crystal  space group  system  theory  remark  result
B/Al(111) (single adatom)  -  -  RPBE  the same calculation in r2SCAN+rVV10 missed its lab check on barriers; the adatom is metastable, as it's lower once it enters or rearranges the surface; it may sink or react before it hops  Ea for hopping along the fast-diffusion direction 0.356 eV
clean monoclinic HfO2(-111) surface  -  C atom (bonded to 3 H and Al, and to Hf of the surface) of intact adsorbed AlMe3, adsorbate coverage of 0.76 per nm²  PBEsol ΔSCF on r2SCAN+rVV10 geometries  its lab check passed, but had no case like this  BE(C 1s) relative to E_vac of the surface prior to adsorption (single-line experimental calibration) 288.71 eV
SiCl4(ads) → SiCl3(ads) + Cl(ads) over Cl-precovered (6.8 per nm²) Co/Si-terminated CoSi(100)  -  simulation cell of 1.17 nm² in the surface plane  RPBE//rev-vdW-DF2  the surface itself rearranges; the layer rearranges into a higher form than its reference, and a lower one may exist; DFT didn't follow the whole path; the reactant is unbound in this method, so this means little  activation energy from the adsorbed reactant 3.28 eV
α-cristobalite SiO2(101) with 4.9 single silanols per nm²  -  band of the symmetric C-H stretch of CH3 bonded to N (6 modes per cell) at the reacting site before the step O-Mo(NMe2)3* → O-MoH(NMe2)2* + MeN=CH2 (earlier: Mo(NMe2)4 binds at O-H and loses NMe2 as HNMe2), 1.6 nm² cell  rev-vdW-DF2  -  average length of the bonds undergoing the stretching vibration 1.108 Å
4H-silicon carbide  -  F replacing C next to vanadium replacing Si, 4H polytype, charge -1, spin 3/2, on the hexagonal site of Si and the quasi-cubic site of C, about Cs symmetry, nucleus: C with 4 Si at 1.88 to 1.93 Å, 3.45 Å from the atom with the most spin, mean of 2 alike  r2SCAN on HSE06 geometries  in a test radical the isotropic part was over 25% off the all-electron value  isotropic ¹³C hyperfine coupling constant 13.6 MHz; ¹³C anisotropic hyperfine parameter b (A∥ = a + 2b) 1.52 MHz
gaseous IrF(CO)  -  name: carbonylfluoroiridium  binary-encounter-Bethe (BEB) theory on G0W0 levels//ωB97X-D3(BJ)  not checked against measurements  total ionisation cross section σ_ion for 12 eV electrons 0.389 Å²; total ionisation cross section σ_ion for 15 eV electrons 1.43 Å²; total ionisation cross section σ_ion for 20 eV electrons 3.48 Å²; total ionisation cross section σ_ion for 30 eV electrons 6.60 Å²; total ionisation cross section σ_ion for 50 eV electrons 9.33 Å²; total ionisation cross section σ_ion for 70 eV electrons 10.2 Å²
HZO  Cmmm  Cd replacing Hf (Cd_Hf)  DD-RSH-CAM  -  q_max (stable charge states) 2 e; lowest stable defect charge state -2 e
grain boundary diffusion of Al in bcc Mo along the Σ5(310)[001] symmetric tilt boundary  -  -  r2SCAN  this method missed its lab check  segregation energy, E_seg, with respect to the most stable bulk site in Mo (negative for attraction) -0.14 eV
the gas-phase ligand exchange TaH(CH3)3Cl + SiH4 → TaH2(CH3)3 + SiH3Cl  -  -  PW6B95-D3(BJ)//ωB97X-D3(BJ)  not checked against measurements; the saddle lies below the separated products  activation enthalpy at 298 K relative to the separated reactants on the singlet surface 76.7 kJ mol⁻¹
bismuth at the coincidence-lattice interface of molybdenum (110) with the aluminum-terminated (0001) face of α-phase Al2O3  -  solute on the most compressed Mo site, one per 0.77 nm², 11:4 cell match, 7.1° rotation, Al2O3 strain 2.4% and -3.9%  r2SCAN  not checked against measurements; an idealized interface, with no sites tried inside the Al2O3; the cell's two interfaces act on each other across the thin layer  segregation energy relative to a substitutional site in bulk Mo (negative = favorable segregation) 1.06 eV
5-atom Fe nanocluster on a bare rutile TiO2(110) support  -  unreacted on the surface  PBEsol  the same calculation in r2SCAN+rVV10 missed its lab check; depends on the slab's thickness  heaped or upright minus flat-lying energy difference -0.54 eV
the aqueous cleavage of the Si-O bond of SiF3-OSi(OH)3 (a cluster model of SiO2) by water  -  4 further explicit waters, in pure water, associative path  PBE0-D3(BJ)/SMD//B3LYP-D4  this method missed its lab check  ΔG(TS4) vs. separated reactants (Si–O cleavage, 25 °C) 38.4 kJ mol⁻¹; Gibbs energy ΔG of the post-reactive complex relative to the reactants at infinite separation (25 °C) 14.6 kJ mol⁻¹
α-AlF3(01-12) at its sixfold-coordinated site  -  reaction Al* + 3 F* + HI(g) → Al vacancy + AlF2I(g) + HF(g) at a top Al atom (originally bonded to 6 F), lateral cell area of 1.92 nm²  HSE06-D3(BJ)//r2SCAN+rVV10  r2SCAN+rVV10 missed its lab check on which materials etch  overall energy of reaction per atom etched 5.52 eV
Ru(10-10) bearing 1.1 terrace Cl per nm²  -  etch step *RuOCl2 + *Cl → RuOCl3(g) (the Ru is an adatom, and takes Cl from the terrace), lateral cell area of 0.92 nm²  r2SCAN+rVV10  not checked against measurements; its electronic state is in doubt; r2SCAN+rVV10's magnetism here may be an artefact; the open-shell product is less sure  desorption energy of the product molecule 7.85 eV
cubic Mg3CdTe4  P-43m  Rh replacing Mg (Rh_Mg), ordered phase of the alloy  DD-RSH-CAM  -  emission linewidth at 300 K for hole capture by the -1 charge state 0.31 eV
reaction Al(CH3CH(CH2)CH3)F2* → AlF2* + CH3CH(CH2)CH3* on D023-ZrAl3(110)  -  -  non-spin-polarized r2SCAN+rVV10//rev-vdW-DF2 in VASP  the same calculation in rev-vdW-DF2 missed its lab check; these minima needn't be the lowest  forward barrier height from the neighboring reactant-side minimum to the saddle point 0.056 eV; reverse Ea from the product-side minimum next to the TS 0.037 eV
clean 2×1-reconstructed Si(001) with two top layers of Ge  -  reaction SiH3CH3(g) → SiH2CH3* + H* (dissociative adsorption) at the two atoms of one dimer (bare Ge and bare Ge), 2.36 nm² slab cell  transition-state theory on HSE06-D3(BJ)//r2SCAN+rVV10  r2SCAN+rVV10 missed its lab check on barriers; a lower path may exist  log10 of the number of barrier crossings per second per free site from the gas at 1 Torr, 400 °C 0.8; log10 of the number of barrier crossings per second per free site from the gas at 1 Torr, 600 °C 1.2; log10 of the number of barrier crossings per second per free site from the gas at 1 Torr, 800 °C 1.5; log10 of the number of barrier crossings per second per free site from the gas at 1 Torr, 1000 °C 1.7; log10 of the rate coefficient in s⁻¹ for crossing the barrier out of the adsorbed state at 400 °C 7.2; log10 of the rate coefficient in s⁻¹ for crossing the barrier out of the adsorbed state at 600 °C 8.3
amorphous In-Ga oxide (In:Ga = 1:2)  -  O atom (bonded to 1 In and 2 Ga; 2.96 Å from the defect) at an O vacancy holding two H (charge +2; as one H on metal and a hydroxyl; the missing O was bonded to 2 In and 1 Ga; nearest metals Ga at 1.9 Å, In at 2.7 Å, Ga at 3.0 Å, Ga at 3.2 Å and In at 3.4 Å)  r2SCAN  not checked against measurements; a learned potential made the glass; without the cell's charged background, about 0.2 eV higher per unit of positive charge; with the core hole its sign may differ  initial-state O 1s core-level binding energy shift relative to the O average in the defect-free film 0.30 eV; O 1s binding energy shift without final-state effects, relative to the same atom in the absence of the defect 0.11 eV
monoclinic ZrO2  P21/c  La on Zr's site next to interstitial H, charge -1, spin 1/2, about C1 symmetry, nucleus: La with 7 O at 2.26 to 2.46 Å, part of the defect, 3.61 Å from the atom with the most spin  HSE06  hardly checked against measurements for such a metal; this charge is never the stable one; the isotropic part lacks core polarization  smallest-magnitude principal value of the ¹³⁹La hyperfine tensor -2.86 MHz; lanthanum-139 principal hyperfine constant A2 (second largest in magnitude) -3.89 MHz; lanthanum-139 principal hyperfine constant Azz (largest in magnitude) -4.49 MHz
a-InGaZnO (In:Ga:Zn = 3:1:1)  -  In atom (bonded to 5 O; 3.97 Å from the defect) at an O vacancy with one H 2.2 Å away (charge -1; as H on metal; the missing O was bonded to 2 In and 1 Zn; the metals nearest to the vacant site are In at 1.6 Å, Zn at 1.7 Å, In at 2.4 Å, Ga at 3.3 Å and In at 3.5 Å)  LAK on r2SCAN geometries  such values missed their lab check, which had only other elements; a learned potential made the glass; it may ionize in a larger cell; metals trap two of the electrons, and in HSE06 such forms are almost never as stable as charge +1  ¹¹⁵In C_Q 238 MHz
w-aluminum nitride  -  C replacing N next to O replacing N (C_N–O_N), charge -1, spin 1/2, about Cs symmetry, nucleus: N with 4 Al at 1.87 to 1.90 Å, 1.9 Å from the atom with the most spin, mean of 2 alike  PBEsol on HSE06 geometries  this charge is never the stable one  isotropic part of the nitrogen-14 hyperfine tensor 29.7 MHz; dipolar hyperfine coupling T of ¹⁴N (A∥ = A_iso + 2T) 1.56 MHz; spin density integrated over the atom's Voronoi cell 0.046 electrons
TiSi2  Cmcm  Ge on Ti's site, rich limits set by the pure elements or spontaneous vacancies, ignoring other compounds  PBEsol on r2SCAN geometries  not checked against measurements  heat of solution of bulk germanium at the Ti-rich limit 4.85 eV; heat of solution of bulk germanium at the Si-rich limit 2.83 eV
hydroxylated β-Ga2O3(010), with 5.8 terminal OH and 5.8 bridging OH per nm²  -  reaction OH* + H2O2 → OOH* + H2O (surface group's replacement), 1.37 nm² cell  r2SCAN+rVV10  not checked against measurements  barrier height referenced to the adsorbed state 0.40 eV; saddle-point energy relative to the separated reactants -0.69 eV; reverse reaction barrier relative to the adsorbed product state 0.27 eV
uncovered (111) face of iridium  -  band of the wag of CH2 bonded to C and Ir (mixed with the rock of CH3 bonded to C; 2 modes per cell) at the reacting site after the step ZnEt* → Zn* + Et* (earlier: ZnEt2 dissociates at its bond to Et), lateral cell size 1.0 nm²  rev-vdW-DF2  not checked against measurements; the product may have lower forms  integrated IR absorption intensity per cell, polarised along the surface normal 4.4 km/mol
amorphous oxide of Ga and Zn in the atomic ratio 1:2  -  Ga atom (bonded to 5 O; 2.73 Å from the defect) at interstitial H (charge +1; as a hydroxyl; nearest metals Ga at 2.4 Å, Zn at 2.5 Å, Zn at 2.5 Å, Zn at 2.7 Å and Zn at 2.7 Å)  r2SCAN  not checked against measurements; a learned potential made the glass; includes a lasting rearrangement of the glass; without the cell's charged background, about 0.2 eV higher per unit of positive charge; with the core hole its sign may differ  initial-state Ga 1s core-level binding energy shift relative to the Ga average in the defect-free film -0.07 eV; Ga 1s binding energy shift without final-state effects, relative to the same atom in the absence of the defect 0.02 eV
bare rutile GeO2(110)  -  ordered monolayer of the sulfonic acid C10H5F17O3S (R-SO3H → RSO3* + H*, R = 1H,1H,2H,2H-perfluorodecyl, H* on a surface anion), 2.8 molecules per nm², 1 per cell  r2SCAN+rVV10 on rev-vdW-DF2 geometries  this kind of calculation missed its lab check; sensitive to the slab's thickness; such changes were mostly too negative  work function shift relative to the uncoated surface, from the vacuum potential step in the absence of band bending -1.02 eV
reaction Cu(P(CH3)3)(Cp)* → Cu(Cp)* + P(CH3)3* on Al-terminated θ-CuAl2(001) precovered with 6.6 CH3 per nm²  -  simulation cell of 1.83 nm² in the surface plane  optB88-vdW//rev-vdW-DF2  the same calculation in rev-vdW-DF2 missed its lab check on clean surfaces' barriers; the surface itself rearranges; the layer rearranges into a higher form than its reference, and a lower one may exist; it binds differently on the clean surface  TS energy shift, covered minus clean surface, gas-referenced 1.51 eV
C dopant at a symmetric tilt grain boundary in bcc W (Σ17, boundary plane (530), rotation axis [001])  -  interstitial segregant, 1.14 atoms/nm² of boundary  PBEsol + Landauer transport  the same calculation in r2SCAN missed its lab check on pure metals' clean boundaries; may not be converged  change in specific resistance relative to the clean grain boundary -0.18 fΩ m²; RA 1.22 fΩ m²; mean electron reflectivity 52.9 %; Landauer–Büttiker conductance per unit area 0.4349 ×10¹⁵ S/m²
amorphous oxide of Ga and Zn in the atomic ratio 2:1  -  Zn atom (bonded to 3 O and 1 H; to 4 O without the defect; 1.84 Å from the defect) at an O vacancy holding one H (charge +1; as H on metal; the missing O was bonded to 2 Ga and 1 Zn; nearest metals Zn at 1.9 Å, Ga at 2.0 Å, Ga at 2.5 Å, Ga at 3.1 Å and Ga at 3.2 Å)  r2SCAN  such values missed their lab check; a learned potential made the glass  ⁶⁷Zn NQCC (C_Q) 29.5 MHz; quadrupole asymmetry parameter η 0.84
fluorine-doped 2H-MoTe2 (P63/mmc) at a doping level of 2.6×10²⁰ atoms/cm³ (1% Te-site substitution)  -  layered bulk, q = 0 dopants in a periodic supercell, cell fixed at the host r2SCAN+rVV10 lattice, dopant site m, spin-orbit coupling not included  LAK on r2SCAN+rVV10 geometries  not checked against measurements; another form is close in energy, and other methods may prefer it  calculated majority-spin in-gap impurity band centroid above the valence band edge 0.19 eV; calculated lower edge of the majority-spin in-gap impurity band relative to the VBM 0.19 eV; calculated in-gap impurity band (IB) upper edge for majority spin (VBM = 0) 0.20 eV; in-gap impurity band filling (majority spin) 100 %; F site-projected character of the majority-spin impurity band (IB) within the bandgap 4 %; weight of the majority-spin in-gap impurity band on the neighbors of F 49 %
SiO2/Si(001)  -  Si atom (bonded to 1 H at 1.60 Å and 3 Si at 2.34 Å; bonded to the added H; 8.1 Å into the Si from the interface) at interstitial H (charge +1; 7.0 Å into the Si from the interface) in a stack  HSE06 ΔSCF  atoms' shifts narrowly missed their lab check; one small model of the interface; the frozen core made Si's shifts 12% too large in test molecules  Si 2p CLS vs. the same atom with the defect absent 1.12 eV
amorphous oxide of In and Zn in the atomic ratio 1:2  -  O atom (bonded to 1 In and 3 Zn at 2.00 to 2.17 Å), undefected host, quenched structure no. 4  LAK on r2SCAN geometries  such values missed their lab check; a learned potential made the glass; the sign means little, as η is near 1  ¹⁷O quadrupole coupling C_Q (eQV_zz/h) -2.19 MHz